Calculated properties

| compound | space group | method | remark | ⟨d⟩ from the Pd site to its 12 NNs [Å] |
|---|---|---|---|---|
| PdAl3 | P21/m | r²SCAN | - | 2.775 |
| Pd4Au | C2/m | r²SCAN | - | 2.789 |
| Pd5Sn | C2/m | r²SCAN | - | 2.805 |
| Pd2Fe7 | P-31m | r²SCAN | doubtful: the cells may be in different spin or electronic states, so their differences needn't come from the stated change | 2.657 |